Calculated properties

| Compound | Space group | Case | Functional | Remark | Result | experiment |
|---|---|---|---|---|---|---|
| hexagonal La2O3 | P-3m1 | +2.4% biaxial strain in the (10-10) plane | DD-r²SCANH | - | calculated lowest direct band-gap energy E_dir 6.131 eV | La2O3 (C-form, Ia-3): optical gap = 5.6 eV (film, onset of strong absorption, UV absorption edge) |
| monoclinic PtRhCu10 | C2/m | - | r²SCAN+D3(BJ)-ATM | - | formation enthalpy -0.03 eV/atom | - |
| tetragonal NbRhPtZn | I-4m2 | - | SevenNet-0 (machine-learned potential) | - | bulk modulus B_0 188 GPa | - |
| tetragonal strontium thioaluminate | I422 | - | GW (G0W0@HSE06) | - | calculated E_g 5.69 eV | - |
| Cd7ZnTe8 | P3m1 | - | PET-MAD-S 1.6 (machine-learned potential) | - | formation enthalpy -0.57 eV/atom | - |
| tetragonal lead diselenide | I4/mcm | +1.5% biaxial strain in the (001) plane, other dimensions held | r2SCAN meta-GGA | without LO-TO splitting | top zone-centre optical mode 265 cm^-1 | - |
| trigonal Cd3MgSe3Te | P3m1 | - | r2SCAN meta-GGA | - | atomic volume 29.9 Å³/atom | - |
| rhombohedral GaAlN2 | R-3m | - | HSE06 hybrid DFT | - | calculated lowest direct band-gap energy E_dir 4.286 eV | - |
| tetragonal TaNbCo2Si2 | P-4m2 | - | DFT (PBEsol) | - | calculated E_g 0.97 eV | - |
| tetragonal Ga3P2As | I-4m2 | - | SCAN | - | atomic volume 21.0 Å³/atom | - |
| tetragonal Ti3PtCo2 | P4/mmm | - | DFT (PBEsol) | - | lowest q = 0 optical phonon frequency ν_opt (minus sign if imaginary) 68.30 cm^-1 | - |
| tetragonal Cs2TlCl5 | I4mm | - | r2SCAN meta-GGA | - | formation enthalpy -1.64 eV/atom | - |